First-principles data

tetragonal Ca2AuGaO4 [No. 123] / r²SCAN / calculated band gap: 0.00 eV
monoclinic MgSiO3 [No. 12], biaxial ε∥ = -3%, (100) plane / r²SCAN / calculated band gap: 5.98 eV; vs lab value: unstrained MgSiO3 (enstatite, Pbca): band gap 8.8 eV (300 K, normal-incidence specular reflectance)
orthorhombic Sn3ZnO4 [No. 25], Pmm2 ordered phase, 45% dissimilar pairs / LDA+U / calculated band gap: 0.50 eV
rhombohedral ordered Li0.5Na0.5Cl0.5Br0.5 [No. 160], biaxial ε∥ = +3%, (0001) plane / GGA-PBE / calculated band gap: 4.49 eV